- isolated system of one neutral tin atom and one neutral iodine atom, lowest electronic state found: scalar-relativistic r2SCAN E_HOMO at R = 0.35 Å -1.22 eV, E_HOMO at R = 0.4 Å -1.43 eV, E_HOMO at R = 0.45 Å -3.35 eV, E_HOMO at R = 0.5 Å -4.80 eV, E_HOMO at R = 0.6 Å -5.66 eV, E_HOMO at R = 0.7 Å -4.37 eV